| Crystal | Case | Functional | Remark | Equilibrium defect charge at E_F − E_V = 0, referenced to the 4H-SiC valence band [e] | Stable charge q for a Fermi energy at the 4H-SiC conduction-band edge [e] |
|---|---|---|---|---|---|
| N added to a regular C-C bond near the SiO₂/4H-SiC polar-face interface (model 4) | 1.1 Å into the 4H-SiC from interface 1, the Si face, (0001), of 4H-SiC against SiO2 | HSE06 | one site in one model; shallow levels aren't counted; the passivant doesn't stay bonded at the defect; the defect moves or rebonds away from this site; includes a wider rearrangement of the stack | 1 | -1 |